Computed values

| Crystal | Symmetry | System | Method | Remark | Result | observed |
|---|---|---|---|---|---|---|
| ramsdellite TiO2 | Pnma | - | SCAN0 | - | calculated smallest direct gap 5.338 eV | TiO2 (anatase, I41/amd): smallest direct gap = 3.5 eV |
| GaSe2 | P1 | +1.6% uniaxial strain along [100] | PBEsol | - | calculated smallest direct gap 0.739 eV | - |
| monoclinic CdSnSi2O7 | C2 | - | HSE06 | - | calculated smallest direct gap 4.955 eV; hole mass (harmonic mean over directions) 1.610 m_e; median energy of the optical transitions 13.03 eV | - |
| C22H18Cl2N2Pd | P-1 | at 6 GPa | LDA | - | calculated smallest direct gap 2.368 eV | - |
| CrVO4-type AlPO4 | - | - | sX-LDA | - | calculated smallest direct gap 7.174 eV | - |
| monoclinic C2I4O2Pt2 | C2/c | - | BEEF-vdW | - | calculated smallest direct gap 1.654 eV | - |
| tetragonal Cd2GeO4 | I4/mmm | - | HSE06 | - | calculated smallest direct gap 3.026 eV; median energy of the optical transitions 9.752 eV | - |
| rhombohedral Zr3Se5Te | R3 | -3% biaxial strain in the (0001) plane | HSE06+D3(BJ) | doubtful | calculated smallest direct gap 1.321 eV | - |
| C16Co2F24S8 | P-1 | - | r2SCAN0 | - | calculated smallest direct gap 2.410 eV | - |
| X2-Sc2SiO5 | - | -0.75% biaxial strain in the (001) plane | HSE06 | - | calculated smallest direct gap 6.484 eV | - |
| trigonal ScTiTaO6 | P-31c | - | MN15 | - | calculated smallest direct gap 6.716 eV | - |
| trigonal Ba3Sr2Nb4O15 | P3m1 | - | DD-PBE0 | - | calculated smallest direct gap 4.530 eV | - |
| LuAlH4F2 | I4/mmm | - | HSE06 | - | calculated smallest direct gap 4.862 eV | - |
| orthorhombic LaInHgTe3 | Cmcm | - | PBEsol | - | calculated smallest direct gap 0.885 eV | - |
| Bi3SbSe2Te4 | Pm | -2% biaxial strain in the (010) plane | TM | doubtful: the gap is so narrow that the bands may be crossed or inverted | calculated smallest direct gap 0.141 eV | - |
| monoclinic Ca2Si3O8 | C2/m | +1% biaxial strain in the (001) plane | HSE06 | - | calculated smallest direct gap 6.566 eV; median energy of the optical transitions 14.78 eV; energy relative to the unstrained cell 1.399 meV/atom; mean in-plane stress, positive in tension 2.334 GPa | - |